## Gd2NaF7 (space group R-3m, no. 166)
r²SCAN results
m* of holes parallel to the (001) plane: 15 m_0
m*_h,∥c: 12 m_0

## SnBiSbO6 (space group P-31c, no. 163)
r²SCAN results
m* of holes parallel to the (001) plane: 0.79 m_0
m*_h,∥c: 0.56 m_0

## K3AsSe4 (space group Pnma, no. 62)
r²SCAN+rVV10 results
hole effective mass along the b axis: 1.8 m_0
hole effective mass along a: 3.7 m_0
m*_h,∥c: 4.1 m_0

## Al3RbP6O20 (space group C222_1, no. 20)
r²SCAN results
hole effective mass along a: 2.8 m_0

## LiFe(SeO3)2 (space group I-42d)
r²SCAN+U results
m* of holes parallel to the (001) plane: 16 m_0
m*_h,∥c: 15 m_0

## AgTlSe (space group Pnma, no. 62)
r²SCAN results
hole effective mass along the b axis: 0.61 m_0
m*_h,∥c: 0.71 m_0
hole effective mass along a: 0.79 m_0

## Nb2AcRb3O8 (space group P-3m1, no. 164)
r²SCAN results
m* of holes parallel to the (001) plane: 12 m_0
m*_h,∥c: 4.2 m_0

## V2NbTlO8 (space group Pnma, no. 62)
r²SCAN results
hole effective mass along the b axis: 9.7 m_0
m*_h,∥c: 10 m_0
hole effective mass along a: 32 m_0